1. rhombohedral Al2GaScS6 (R3), substitutional zinc on the aluminum site (ZnAl) (site 2 of 2), 1 in 6: LDA calculated width of the largest electronic gap close to EF 1.414 eV, calculated ε(lowest unoccupied) − ε(highest occupied) 0.000 eV
2. InAuSb2 (R3m), Sn substituting for In, 1 in 7: PBE substitution energy -0.3 eV
3. trigonal Cd2SSe (P3m1), substitutional tellurium on the selenium site (TeSe) (site 1 of 3), 1 in 9: TPSS (remark: doubtful: it includes the strain energy of another functional's geometry) substitution energy 0.6 eV
4. RuPdGe2 (Pmn21), (010) surface, 17.4 Å film: PW91 workfunction 4.7 eV
5. Y2Si3N4O3 (P-421m), B substituting for Si (next to 4 N), 1 in 12: PBEsol M_tot per cell 0.999 μ_B, maximum local spin moment 0.138 μ_B
6. L11 PtAg (R-3m): SevenNet-0 (machine-learned potential) formation energy 0.0 eV atom⁻¹
7. monoclinic Ni2P2S3Te3 (Cm): LDA (remark: doubtful) N(E) within ~0.2 eV of EF 0.389 states/eV per atom
8. trigonal Ni2Pd (P-3m1), substitutional cobalt on the palladium site (CoPd), 25% Co: WC N(E) within ~0.4 eV of EF 1.431 states/eV per atom, spin polarization around the Fermi energy -69.79 %, M_tot per cell 8.02 μ_B, maximum local spin moment 1.819 μ_B